First-principles data

formula & case & functional & remark & result \\
\hline
a free-standing (010) film of 6 cation layers cut from polar orthorhombic (Pca21) ZrO2 & polar axis c, with 2 × (O added as a peroxide) on each face per 27 Å² cell & HSE06 on r2SCAN+rVV10 geometries & not checked against measurements; the k-mesh can miss a band edge & electron affinity E$_{vac}$ − E$_C$ (bulk E$_C$, avg. of both faces) 4.73 eV \\
a free-standing (110) film of 6 cation layers cut from tetragonal (P42/nmc) Hf0.5Zr0.5O2 & indexed on a 3.6 × 3.6 × 5.2 Å cell, Hf and Zr in alternate planes, with 2 × (O replaced by NH) on each face per 26 Å² cell & one-shot HSE06 on r2SCAN+rVV10 orbitals and geometries & not checked against measurements; it may have no barrier to the lower form; sensitive to the arrangement of H; only metastable; the k-mesh can miss a band edge & electron affinity E$_{vac}$ − E$_C$ (bulk E$_C$, avg. of both faces) 0.75 eV \\
a free-standing (111) film of 5 cation layers cut from monoclinic (P21/c) HfO2 & at -3% biaxial strain, bare & r2SCAN+rVV10 & not checked against measurements; the k-mesh can miss a band edge & electron affinity E$_{vac}$ − E$_C$ (bulk E$_C$, avg. of both faces) 2.66 eV \\
isolated TiO$_2$(112) slab of 6 cation layers cleaved from bulk anatase (I41/amd) & with 2 H2O taken up on each face per 29 Å² cell & one-shot HSE06 on r2SCAN+rVV10 orbitals and geometries & not checked against measurements; sensitive to the arrangement of H; one-shot gaps come out too wide in this compound; the k-mesh can miss a band edge & average electron affinity (EA) of the top and bottom surfaces 3.08 eV; computed bandgap energy (counting any surface states) 4.23 eV \\